Calculated properties

Calculations on V₂Pd₂Pt (Cmmm, No. 65) with r2SCAN yield a mean Bader charge on vanadium atoms of 1.09 e, a mean Bader charge on palladium atoms of -0.53 e and a mean Bader charge on platinum atoms of -1.12 e. Calculations on Sr₂NiCu₃Sb₄ (P4̄m2, No. 115) with r2SCAN yield a mean Bader charge on strontium atoms of 1.41 e, a mean Bader charge on nickel atoms of -0.25 e, a mean Bader charge on copper atoms of -0.17 e and a mean Bader charge on antimony atoms of -0.51 e. With r²SCAN+rVV10, we obtain for C6H8N2O2S (P-1) a mean Bader charge on carbon atoms of 0.60 e, a mean Bader charge on hydrogen atoms of 0.05 e, a mean Bader charge on oxygen atoms of -1.22 e, a mean Bader charge on nitrogen atoms of -0.86 e and a mean Bader charge on sulfur atoms of 0.12 e. Calculations on Zr₃Pd₃Bi₄ (I4̄3d, No. 220) with r2SCAN yield a mean Bader charge on zirconium atoms of 1.59 e, a mean Bader charge on palladium atoms of -1.10 e and a mean Bader charge on bismuth atoms of -0.37 e. With r²SCAN+rVV10, we obtain for BiPS4 (Ibca) a mean Bader charge on bismuth atoms of 1.45 e, a mean Bader charge on phosphorus atoms of 1.58 e and a mean Bader charge on sulfur atoms of -0.76 e. With r²SCAN+rVV10, we obtain for C₆H₈N₂O₄S (P2₁/m, No. 11) a mean Bader charge on carbon atoms of 0.77 e, a mean Bader charge on hydrogen atoms of 0.35 e, a mean Bader charge on oxygen atoms of -1.26 e, a mean Bader charge on nitrogen atoms of -1.36 e and a mean Bader charge on sulfur atoms of 0.35 e. Calculations on Nd5Zr3Ni16As12 (P-62m) with r2SCAN yield a mean Bader charge on neodymium atoms of 1.57 e, a mean Bader charge on zirconium atoms of 1.64 e, a mean Bader charge on nickel atoms of -0.16 e and a mean Bader charge on arsenic atoms of -0.85 e. With r2SCAN, we obtain for CaSc₂Cu₄Si₄ (Immm, No. 71) a mean Bader charge on calcium atoms of 1.34 e, a mean Bader charge on scandium atoms of 1.57 e, a mean Bader charge on copper atoms of -0.35 e and a mean Bader charge on silicon atoms of -0.78 e. With r²SCAN+rVV10, we obtain for C₂₈H₃₀N₄O₂S₂ (P1̄, No. 2) a mean Bader charge on carbon atoms of 0.18 e, a mean Bader charge on hydrogen atoms of 0.09 e, a mean Bader charge on oxygen atoms of -1.28 e, a mean Bader charge on nitrogen atoms of -1.30 e and a mean Bader charge on sulfur atoms of 0.07 e. Calculations on Ra₂PuN₃ (Cmcm, No. 63) with r2SCAN yield a mean Bader charge on radium atoms of 1.43 e, a mean Bader charge on plutonium atoms of 1.68 e and a mean Bader charge on nitrogen atoms of -1.51 e. With r²SCAN+U, we obtain for BiMnO(AsO₄) (P1̄, No. 2) a mean Bader charge on bismuth atoms of 1.96 e, a mean Bader charge on manganese atoms of 1.59 e, a mean Bader charge on arsenic atoms of 2.81 e and a mean Bader charge on oxygen atoms of -1.27 e. Calculations on FeTh8S17 (C2/m) with r2SCAN yield a mean Bader charge on iron atoms of 1.19 e, a mean Bader charge on thorium atoms of 2.39 e and a mean Bader charge on sulfur atoms of -1.20 e. Calculations on RaYAgS₃ (C2/m, No. 12) with r²SCAN+rVV10 yield a mean Bader charge on silver atoms of 0.37 e, a mean Bader charge on radium atoms of 1.50 e, a mean Bader charge on yttrium atoms of 2.04 e and a mean Bader charge on sulfur atoms of -1.31 e. With r2SCAN, we obtain for Nb2AuC (R3m) a mean Bader charge on niobium atoms of 1.44 e, a mean Bader charge on gold atoms of -0.98 e and a mean Bader charge on carbon atoms of -1.89 e. With r2SCAN, we obtain for Sc₃NbRh₄ (P4/mmm, No. 123) a mean Bader charge on scandium atoms of 1.56 e, a mean Bader charge on niobium atoms of 1.15 e and a mean Bader charge on rhodium atoms of -1.46 e. With r2SCAN, we obtain for Y6C2Se3S (C2/m) a mean Bader charge on yttrium atoms of 1.79 e, a mean Bader charge on carbon atoms of -2.38 e, a mean Bader charge on selenium atoms of -1.47 e and a mean Bader charge on sulfur atoms of -1.60 e. With r²SCAN+rVV10, we obtain for C₁₂H₁₂CdI₂N₂ (C2/c, No. 15) a mean Bader charge on nitrogen atoms of -1.34 e, a mean Bader charge on hydrogen atoms of 0.06 e, a mean Bader charge on cadmium atoms of 1.03 e, a mean Bader charge on carbon atoms of 0.17 e and a mean Bader charge on iodine atoms of -0.55 e. Calculations on Hf₂VIr₃ (R3̄m, No. 166) with r2SCAN yield a mean Bader charge on hafnium atoms of 1.71 e, a mean Bader charge on vanadium atoms of 1.05 e and a mean Bader charge on iridium atoms of -1.49 e. Calculations on KLiFeCl4 (P21) with r²SCAN+U+rVV10 yield a mean Bader charge on potassium atoms of 0.87 e, a mean Bader charge on lithium atoms of 0.91 e, a mean Bader charge on iron atoms of 1.35 e and a mean Bader charge on chlorine atoms of -0.78 e. With r2SCAN, we obtain for CeEuV₂O₈ (I4̄m2, No. 119) a mean Bader charge on cerium atoms of 2.38 e, a mean Bader charge on europium atoms of 2.03 e, a mean Bader charge on vanadium atoms of 2.26 e and a mean Bader charge on oxygen atoms of -1.12 e. Calculations on Sr₃Au₈Ga₃ (C2/m, No. 12) with r2SCAN yield a mean Bader charge on strontium atoms of 1.46 e, a mean Bader charge on gold atoms of -0.73 e and a mean Bader charge on gallium atoms of 0.50 e. With r2SCAN, we obtain for Mg₂CuIn (Amm2, No. 38) a mean Bader charge on magnesium atoms of 1.48 e, a mean Bader charge on copper atoms of -1.40 e and a mean Bader charge on indium atoms of -1.57 e. With r²SCAN+U, we obtain for CrRhO4 (Cmmm) a mean Bader charge on chromium atoms of 2.05 e, a mean Bader charge on rhodium atoms of 1.74 e and a mean Bader charge on oxygen atoms of -0.95 e. Calculations on Ba₄La₂Cu₆O₁₃ (Fmmm, No. 69) with r²SCAN+U yield a mean Bader charge on barium atoms of 1.56 e, a mean Bader charge on lanthanum atoms of 2.12 e, a mean Bader charge on copper atoms of 1.01 e and a mean Bader charge on oxygen atoms of -1.27 e. With r2SCAN, we obtain for Ca₂LaAl₉ (R3̄m, No. 166) a mean Bader charge on calcium atoms of 1.27 e, a mean Bader charge on lanthanum atoms of 1.23 e and a mean Bader charge on aluminum atoms of -0.42 e. With r2SCAN, we obtain for Ca2Pd2Cd (Immm) a mean Bader charge on calcium atoms of 1.36 e, a mean Bader charge on palladium atoms of -1.21 e and a mean Bader charge on cadmium atoms of -0.29 e. Calculations on Ba₂Rh₅As₄ (Fmmm, No. 69) with r2SCAN yield a mean Bader charge on barium atoms of 1.31 e, a mean Bader charge on rhodium atoms of -0.34 e and a mean Bader charge on arsenic atoms of -0.23 e. Calculations on dichromium boride (Fddd, No. 70) with r2SCAN yield a mean Bader charge on chromium atoms of 0.56 e and a mean Bader charge on boron atoms of -1.11 e. With r2SCAN, we obtain for Zr2WAl3 (R-3m) a mean Bader charge on zirconium atoms of 1.24 e, a mean Bader charge on tungsten atoms of -3.95 e and a mean Bader charge on aluminum atoms of 0.49 e. Calculations on C₉H₁₅N₃O (P1̄, No. 2) with r²SCAN+rVV10 yield a mean Bader charge on carbon atoms of 0.47 e, a mean Bader charge on hydrogen atoms of 0.07 e, a mean Bader charge on oxygen atoms of -1.26 e and a mean Bader charge on nitrogen atoms of -1.33 e. With r2SCAN, we obtain for La₃TlC (Pm3̄m, No. 221) a mean Bader charge on lanthanum atoms of 1.34 e, a mean Bader charge on thallium atoms of -2.02 e and a mean Bader charge on carbon atoms of -2.01 e. Calculations on K₂AsTe₂ (Pnma, No. 62) with r²SCAN+rVV10 yield a mean Bader charge on potassium atoms of 0.80 e, a mean Bader charge on arsenic atoms of -0.05 e and a mean Bader charge on tellurium atoms of -0.78 e.